{"formula": "Cu2Zr2P3", "sg": "#2", "case": "substitutional antimony impurity at the phosphorus site (next to 4 Cu and 3 Zr), on 1 of 12 sublattice sites", "xc": "PBEsol", "density of electronic states g(E) within roughly 0.4 eV on either side of the Fermi level [states/eV per atom]": 0.376}
{"formula": "V3W3Mo", "sg": "P-1", "case": "(001) surface, 12.1 Å film", "xc": "HSE06", "theoretical energy band gap [eV]": 0.00}
{"formula": "Pt2TaSSe5", "sg": "#8", "xc": "SG4", "theoretical energy band gap [eV]": 0.00}
{"formula": "tavorite VPO4F", "xc": "r2SCAN", "largest local spin magnetic moment μ_spin [μ_B]": 0.874}
{"formula": "CuZnBi", "sg": "Cmcm", "case": "sheet, 2 layers", "xc": "r2SCAN+D3(BJ)", "density of electronic states g(E) within roughly 0.2 eV on either side of the Fermi level [states/eV per atom]": 0.243}
{"formula": "La2CaAs2", "sg": "#127", "case": "(100) slab, 4.0 Å thin film", "xc": "r2SCAN", "electron work function [eV]": 3.07}
{"formula": "KNa3O2", "sg": "Imma", "xc": "PBEsol+D3", "remark": "doubtful: it includes the strain energy of another functional's geometry", "formation energy per atom [eV per atom]": -1.16}
{"formula": "ZnSi34C35", "sg": "R3", "xc": "HSE06", "theoretical maximum gap around the Fermi energy [eV]": 1.953, "theoretical HOMO-LUMO energy gap ΔEHL [eV]": 0.419, "largest local spin magnetic moment μ_spin [μ_B]": 0.300}